Computed values

compound & space group & system & method & remark & result \\
\hline
monoclinic Au4 Se5 Si2 Te1 & Cm, #8 & - & HSE06 hybrid DFT & - & calculated smallest direct gap 0.690 eV; hole mass (harmonic mean over directions) 0.393 m_e \\
InAl5SbAs5 & P3m1 & at 1 GPa & PBE0 & - & calculated smallest direct gap 1.928 eV; median energy of the optical transitions 5.513 eV \\
tetragonal In1 La2 Ni4 Si3 & P-4m2, #115 & - & r2SCAN meta-GGA & - & volume 17.1 Å³/atom \\
orthorhombic Co1 H5 La1 & Immm, #71 & P = 4 GPa & r2SCAN meta-GGA & - & volume 8.4 Å³/atom \\
tetragonal Co1 Pt5 Zn4 & P4/mmm, #123 & - & r2SCAN meta-GGA & - & volume 14.0 Å³/atom \\
monoclinic C$_{7}$H$_{5}$IO$_{2}$ & P2$_{1}$, #4 & P = 3 GPa & r2SCAN+D3(BJ) & without LO-TO splitting & highest zone-center phonon frequency 3237 cm-1 \\
monoclinic As4 Rh3 V1 & Pm, #6 & - & DFT (PBEsol) & - & volume 15.2 Å³/atom \\
cubic Al1 Mo1 Nb2 & Fm-3m, #225 & - & DFT (PBEsol) & - & density of states within about 0.2 eV of the Fermi level 1.070 states/eV per atom; mean Fermi velocity 3.085 10⁵ m/s; elastic constant C11 181.5 GPa; elastic constant C12 195.9 GPa; elastic constant C44 69.46 GPa \\
C9H7P3 & P-1 & +2% biaxial strain in the (001) plane & rVV10 & doubtful & mean electron effective mass 1.92 m_e \\
orthorhombic Cd1 Sc2 Zn5 & Amm2, #38 & - & MACE-MPA-0 (machine-learned potential) & without LO-TO splitting & highest zone-center phonon frequency 192 cm-1 \\
tetragonal Al1 As1 Hf2 Ni2 & I-42d, #122 & - & evGW@r2SCAN & - & calculated smallest direct gap 1.177 eV \\
orthorhombic Br5 Cs1 Ni1 Rb1 & Imm2, #44 & - & r2SCAN meta-GGA & - & hole mass (harmonic mean over directions) 1.391 m_e; largest spin moment on one atom 0.892 μB \\